amorphous In-Zn oxide (In:Zn = 2:1), Zn atom (bonded to 4 O at 1.87 to 2.11 Å), defect-free, quenched sample 6; HSE06 on r²SCAN geometries (remark: such values missed their lab check; a learned potential made the glass; the sign means little, as η is near 1); quadrupole coupling C_Q of ⁶⁷Zn -26.8 MHz